DFT results

| Compound | Space group | Functional | Net moment [μB/atom] |
|---|---|---|---|
| orthorhombic LaIrAl | Pnma | DFT (r2SCAN) | 0.0 |